Simulation summary

| Formula | Space group | Theory | V$_{zz}$(Cs) [×10²¹ V/m²] | EFG asymmetry parameter η at the Cs site | Size of the Cs NMR quadrupolar coupling C$_Q$ [MHz] | Frequency of the uppermost Cs NQR line [MHz] | V$_{zz}$(In) [×10²¹ V/m²] | EFG asymmetry parameter η at the In site |
|---|---|---|---|---|---|---|---|---|
| Cs$_2$InAcBr$_6$ | P2$_1$/c | r2SCAN+rVV10 | -2.28 | 0.59 | 0.189 | 0.039 | 1.78 | 0.14 |